| crystal | case | functional | remark | effective activation Gibbs energy at 25 °C (maximum rise above the lowest preceding minimum, reactants included) [kJ mol⁻¹] | lg(k/s⁻¹) per bond from Eyring theory at 25 °C and c(etchant) = 1 mol/L |
|---|---|---|---|---|---|
| the aqueous cleavage of the Ge-Ge bond of Ge(GeH3)(OH)2-GeH3 (a cluster model of germanium) by F⁻ | 3 further explicit waters, etchant at 1 mol/L, direct path with no adduct | ωB97M-V/C-PCM//B3LYP-D4 | this method missed its lab check; ωB97M-V's barriers for Ge and SiGe are far above those from measured etch rates | 99.1 | -4.6 |